First-principles data

1. ScAlIn (F-43m, cubic): optB88-vdW lowest zone-center optical phonon frequency (negative if imaginary) 158.1 1/cm
2. Nb2Os (P-3m1, trigonal): SevenNet-l3i5 (machine-learned potential) lowest zone-center optical phonon frequency (negative if imaginary) 92.69 1/cm